crystal, system, theory, remark, total hafnium spin population [electrons], total oxygen spin population [electrons]
baddeleyite-type HfO2, "O(i), charge -1, spin 1/2, about C1 symmetry", PBEsol on HSE06 geometries, this charge is never the stable one, -0.02, 1.02